{"compound": "LaPt2Sn2", "space_group": "I4/mmm", "method": "MACE-MPA-0 (machine-learned potential)", "C44 [GPa]": 19.09, "Poisson's ratio from the Hill-averaged bulk and shear moduli": 0.420, "polycrystalline longitudinal sound velocity [km/s]": 3.162, "transverse elastic wave velocity in the polycrystal [km/s]": 1.175, "Debye temperature ΘD from the average sound velocity [K]": 138.7}
{"compound": "BaNiSe3", "space_group": "P63/mmc", "method": "DFT-r2SCAN", "density of electronic states g(E) within roughly 0.2 eV on either side of the Fermi level [states/eV per atom]": 0.428}